Within r²SCAN, V12RuGa3 (space group Pmmm) is found to have an electron occupation of the 3d subshell per vanadium atom of 4.0, a centroid of the occupied V 3d PDOS (EF = 0) of -1.56 eV, an electron occupation of the 4d subshell per ruthenium atom of 7.3, a centroid of the occupied Ru 4d PDOS (EF = 0) of -3.21 eV, an electron occupation of the 4s subshell per gallium atom of 1.2 and a centroid of the occupied Ga 4s PDOS (EF = 0) of -7.31 eV.
Within r²SCAN, Sr2Ag15Zn2 (space group R-3m, No. 166) is found to have an electron occupation of the 4d subshell per silver atom of 9.9, a centroid of the occupied Ag 4d PDOS (EF = 0) of -4.89 eV, an electron occupation of the 3d subshell per zinc atom of 10 and a centroid of the occupied Zn 3d PDOS (EF = 0) of -7.54 eV.
Ti3Fe3N (space group Fd-3m, No. 227) was studied in r²SCAN, where its electron occupation of the 3d subshell per titanium atom equals 2.8, its centroid of the occupied Ti 3d PDOS (EF = 0) equals -2.20 eV, its electron occupation of the 3d subshell per iron atom equals 6.8, its centroid of the occupied Fe 3d PDOS (EF = 0) equals -2.51 eV, its electron occupation of the 2p subshell per nitrogen atom equals 4.2 and its centroid of the occupied N 2p PDOS (EF = 0) equals -5.19 eV.
CuZn2AlSe4 (space group I-42m) was studied in r²SCAN, where its electron occupation of the 3d subshell per copper atom equals 9.8, its Cu 3d-band center vs. VBM (occupied states) equals -1.27 eV, its electron occupation of the 3d subshell per zinc atom equals 10, its Zn 3d-band center vs. VBM (occupied states) equals -7.09 eV, its electron occupation of the 3p subshell per aluminum atom equals 1.7 and its electron occupation of the 4p subshell per selenium atom equals 5.0.
Within r²SCAN, DyNiGe2 (space group Immm, No. 71) is found to have an electron occupation of the 4p subshell per germanium atom of 2.9 and a centroid of the occupied Ge 4p PDOS (EF = 0) of -3.44 eV.
Gd2US5 (space group Pnma, No. 62) was studied in r²SCAN, where its electron occupation of the 5d subshell per gadolinium atom equals 1.8, its electron occupation of the 4f subshell per gadolinium atom equals 7.1, its Gd 4f-band center vs. VBM (occupied states) equals -5.80 eV, its electron occupation of the 6d subshell per uranium atom equals 2.4, its electron occupation of the 5f subshell per uranium atom equals 2.9 and its U 5f-band center vs. VBM (occupied states) equals -1.05 eV.
Within r²SCAN, LaY3O6 (space group Ia-3) is found to have an electron occupation of the 2p subshell per oxygen atom of 4.9 and an O 2p-band center vs. VBM (occupied states) of -1.39 eV.
Ca2AgAu3Sn4 (space group P-4m2, No. 115) was studied in r²SCAN, where its electron occupation of the 5p subshell per tin atom equals 3.2 and its centroid of the occupied Sn 5p PDOS (EF = 0) equals -3.02 eV.
Na2PbSnS4 (space group Pmn21, No. 31) was studied in r2SCAN+rVV10, where its electron occupation of the 3p subshell per sulfur atom equals 4.9 and its S 3p-band center vs. VBM (occupied states) equals -1.56 eV.
RbPuTe2 (space group R-3m) was studied in r2SCAN+rVV10, where its electron occupation of the 4p subshell per rubidium atom equals 6.0, its Rb 4p-band center vs. VBM (occupied states) equals -11.86 eV, its electron occupation of the 6d subshell per plutonium atom equals 2.1, its electron occupation of the 5f subshell per plutonium atom equals 5.3, its Pu 5f-band center vs. VBM (occupied states) equals -1.26 eV and its electron occupation of the 5s subshell per tellurium atom equals 1.7.
Within r2SCAN+rVV10, Tl2CuMgCl5 (space group Cmc21) is found to have an electron occupation of the 6s subshell per thallium atom of 1.9, a Tl 6s-band center vs. VBM (occupied states) of -4.74 eV, an electron occupation of the 6p subshell per thallium atom of 0.8, an electron occupation of the 3d subshell per copper atom of 9.8, a Cu 3d-band center vs. VBM (occupied states) of -0.83 eV and an electron occupation of the 3p subshell per chlorine atom of 5.6.
Within r²SCAN, Ag4InGa (space group C2/m, No. 12) is found to have an electron occupation of the 4s subshell per gallium atom of 1.4, a centroid of the occupied Ga 4s PDOS (EF = 0) of -6.37 eV, an electron occupation of the 4p subshell per gallium atom of 2.5 and a centroid of the occupied Ga 4p PDOS (EF = 0) of -3.26 eV.
Ba2ScMoO6 (space group P42/mnm, No. 136) was studied in r2SCAN+U, where its electron occupation of the 5p subshell per barium atom equals 5.9, its Ba 5p-band center vs. VBM (occupied states) equals -11.93 eV, its electron occupation of the 3d subshell per scandium atom equals 1.2, its Sc 3d-band center vs. VBM (occupied states) equals -3.93 eV, its electron occupation of the 4d subshell per molybdenum atom equals 3.5 and its Mo 4d-band center vs. VBM (occupied states) equals -4.87 eV.
InVF3 (space group C2/m, No. 12) was studied in r2SCAN+U+rVV10, where its electron occupation of the 2p subshell per fluorine atom equals 5.6 and its F 2p-band center vs. VBM (occupied states) equals -6.48 eV.
FeCo5 (space group Cmmm, No. 65) was studied in r²SCAN, where its electron occupation of the 3d subshell per iron atom equals 6.7, its centroid of the occupied Fe 3d PDOS (EF = 0) equals -3.11 eV, its electron occupation of the 3d subshell per cobalt atom equals 7.8 and its centroid of the occupied Co 3d PDOS (EF = 0) equals -2.84 eV.
CaRhPdAs2 (space group I-4m2, No. 119) was studied in r²SCAN, where its electron occupation of the 4d subshell per rhodium atom equals 8.5, its centroid of the occupied Rh 4d PDOS (EF = 0) equals -2.64 eV, its electron occupation of the 4d subshell per palladium atom equals 9.3, its centroid of the occupied Pd 4d PDOS (EF = 0) equals -3.76 eV, its electron occupation of the 4s subshell per arsenic atom equals 1.6 and its centroid of the occupied As 4s PDOS (EF = 0) equals -12.05 eV.